Calculated properties

r2SCAN + Boltzmann transport (3- and 4-phonon and isotope scattering) gives wurtzite ZnO (P63mc) (300 K, relaxation-time approximation) a MFP at the 10% point of the phonon thermal conductivity accumulation function of 16 nm, a MFP at the 50% point of the phonon thermal conductivity accumulation function of 110 nm and a MFP at the 90% point of the phonon thermal conductivity accumulation function of 1900 nm.